Simulation summary

We ran r²SCAN+rVV10 on VAuSb in P4/nmm and found that its largest atomic moment is 2.02 μB, its magnetisation is 0.00 T, its size of the spin polarisation at Fermi level is 0.00 % and its lead of parallel spins over the best other order is -186.7 meV per magnetic atom.
When AgFeO₄Se in Pbca, #61 is calculated with r²SCAN+U+rVV10, the largest atomic moment is 3.87 μB, the magnetisation is 0.00 T and the lead of parallel spins over the best other order is -156 meV per magnetic atom.
We ran r²SCAN on Ni₉Ge in P4/mmm, #123 (remark: the magnetic order is undecided) and found that its largest atomic moment is 0.86 μB, its magnetisation is 0.55 T, its size of the spin polarisation at Fermi level is 63 % and its lead of parallel spins over the best other order is 1 meV per magnetic atom.
When CoCe₂Se₄ in P2₁, #4 is calculated with r²SCAN, the largest atomic moment is 2.11 μB and the magnetisation is 0.00 T.
We ran r²SCAN+rVV10 on WNi₂O₅ in P1̄, #2 and found that its largest atomic moment is 1.62 μB, its magnetisation is 0.00 T and its lead of parallel spins over the best other order is -32 meV per magnetic atom.
When MoCoF₇ in P2₁/m, #11 is calculated with r²SCAN+U+rVV10, the largest atomic moment is 2.58 μB, the magnetisation is 0.00 T and the lead of parallel spins over the best other order is -5 meV per magnetic atom.
When CoMn₃Sb₅ in Cmc2₁, #36 is calculated with r²SCAN+rVV10, the largest atomic moment is 3.63 μB, the magnetisation is 0.64 T, the size of the spin polarisation at Fermi level is 10 % and the lead of parallel spins over the best other order is 5 meV per magnetic atom.
We ran r²SCAN on Mo₂ZrO₅ in P1̄, #2 and found that its largest atomic moment is 0.26 μB, its magnetisation is 0.00 T and its size of the spin polarisation at Fermi level is 1 %.
We ran r²SCAN on CrGe₄ in C2, #5 and found that its largest atomic moment is 2.69 μB, its magnetisation is 0.00 T, its size of the spin polarisation at Fermi level is 0.00 % and its lead of parallel spins over the best other order is -19.9 meV per magnetic atom.
When Y3NiO6 in Pbam is calculated with r²SCAN+U, the largest atomic moment is 0.94 μB, the magnetisation is 0.00 T and the lead of parallel spins over the best other order is -1 meV per magnetic atom.
We ran r²SCAN on ScPt₂CuO₆ in P1̄, #2 (remark: the magnetic order is undecided) and found that its largest atomic moment is 0.64 μB, its magnetisation is 0.10 T and its lead of parallel spins over the best other order is 0.0 meV per magnetic atom.
We ran r²SCAN on Ca3ScTiO6 in R-3c and found that its largest atomic moment is 0.39 μB, its magnetisation is 0.00 T and its lead of parallel spins over the best other order is -62 meV per magnetic atom.
When Fe₂GeO₅ in P2/m, #10 is calculated with HSE06, the largest atomic moment is 3.99 μB, the magnetisation is 0.00 T and the lead of parallel spins over the best other order is -251 meV per magnetic atom.
When Ag3B7O13Br in F-43c is calculated with r²SCAN, the largest atomic moment is 0.49 μB, the magnetisation is 0.00 T and the lead of parallel spins over the best other order is -22 meV per magnetic atom.
When V₂Mg₃O₅ in C2/m, #12 is calculated with r²SCAN+U, the largest atomic moment is 2.18 μB, the magnetisation is 0.00 T and the lead of parallel spins over the best other order is -212 meV per magnetic atom.
When ScSrO in P4/nmm, #129 is calculated with r²SCAN (remark: the magnetic order is undecided), the largest atomic moment is 0.11 μB, the magnetisation is 0.00 T and the size of the spin polarisation at Fermi level is 5 %.
We ran r²SCAN+U on Co₂Na₄K₂O₅ in P4₂/mnm, #136 and found that its largest atomic moment is 2.32 μB, its magnetisation is 0.00 T and its lead of parallel spins over the best other order is -68 meV per magnetic atom.
When IrRuO₃ in Pm, #6 is calculated with r²SCAN, the largest atomic moment is 0.46 μB, the magnetisation is 0.01 T and the size of the spin polarisation at Fermi level is 0.00 %.
We ran r²SCAN on MnY₄N₅ in P3m1, #156 and found that its largest atomic moment is 3.63 μB, its magnetisation is 0.07 T, its size of the spin polarisation at Fermi level is 46 % and its lead of parallel spins over the best other order is -237 meV per magnetic atom.
We ran r²SCAN+rVV10 on Cr₂SiBi in P1̄, #2 (remark: the magnetic order is undecided) and found that its largest atomic moment is 3.12 μB, its magnetisation is 0.01 T, its size of the spin polarisation at Fermi level is 1 % and its lead of parallel spins over the best other order is -230 meV per magnetic atom.
We ran r²SCAN on Cr₅S₆ in C2/m, #12 and found that its largest atomic moment is 3.29 μB, its magnetisation is 0.00 T, its size of the spin polarisation at Fermi level is 0.00 % and its lead of parallel spins over the best other order is -16 meV per magnetic atom. In experiments on Cr5S6 (P-31c), the ordered moment is 2.78 μB (for Cr, 4.2 K, Cr III site). In experiments on Cr5S6 (ordered NiAs type, P-31c), the saturation moment per atom is 0.05 μB (maximum value, in ferrimagnetic state above 158 K).
We ran r²SCAN on Mn₂VC₂ in Cmcm, #63 and found that its largest atomic moment is 2.67 μB, its magnetisation is 0.00 T, its size of the spin polarisation at Fermi level is 0.00 % and its lead of parallel spins over the best other order is -10.8 meV per magnetic atom.
We ran r²SCAN+rVV10 on Fe2(S2)(SO4)2·22H2O in P-1 and found that its largest atomic moment is 3.79 μB, its magnetisation is 0.00 T and its lead of parallel spins over the best other order is -81 meV per magnetic atom.
We ran r²SCAN on Hg₅Pd₆Ni in P4/mmm, #123 and found that its largest atomic moment is 1.11 μB, its magnetisation is 0.00 T, its size of the spin polarisation at Fermi level is 0.00 % and its lead of parallel spins over the best other order is -11 meV per magnetic atom.
When Fe₂NiO₄ in Cm, #8 is calculated with r²SCAN+U, the largest atomic moment is 3.96 μB and the magnetisation is 0.00 T. Experiment gives Fe2NiO4 (inverse spinel, Fd-3m) an ordered moment of 4.73 μB (for Fe, octahedral B site, neutron diffraction). Experiment gives Fe2NiO4 (spinel, Fd-3m) a saturation magnetisation of 0.34 T (298 K).
When MnPt2AsF3 in P-1 is calculated with r²SCAN+rVV10 (remark: the magnetic order is undecided), the largest atomic moment is 3.79 μB, the magnetisation is 0.45 T, the size of the spin polarisation at Fermi level is 22 % and the lead of parallel spins over the best other order is 0.0 meV per magnetic atom.
We ran r²SCAN on FeMnYO₄ in P2/m, #10 and found that its largest atomic moment is 3.82 μB, its magnetisation is 0.00 T and its lead of parallel spins over the best other order is -192 meV per magnetic atom.
We ran HSE06 on VSr₃Sb₃ in C2/m, #12 (remark: the magnetic order is undecided) and found that its largest atomic moment is 2.35 μB, its magnetisation is 0.00 T and its lead of parallel spins over the best other order is -2 meV per magnetic atom.
When Zn2Ni2O5 in C2/m is calculated with r²SCAN+U, the largest atomic moment is 1.66 μB and the lead of parallel spins over the best other order is -1.7 meV per magnetic atom.
We ran r²SCAN on Ca7LaNi4Co4N8 in Pmm2 and found that its largest atomic moment is 1.42 μB, its magnetisation is 0.10 T, its size of the spin polarisation at Fermi level is 77 % and its lead of parallel spins over the best other order is -124 meV per magnetic atom.
When InGdO₂ in C2/m, #12 is calculated with r²SCAN (remark: the magnetic order is undecided), the largest atomic moment is 6.85 μB.
We ran r²SCAN on PtCo₃ in P6̄m2, #187 and found that its largest atomic moment is 2.03 μB, its magnetisation is 1.41 T, its size of the spin polarisation at Fermi level is 62 % and its lead of parallel spins over the best other order is 51 meV per magnetic atom. When PtCo3 (phase not stated) is measured, the saturation magnetisation is 1.382 T.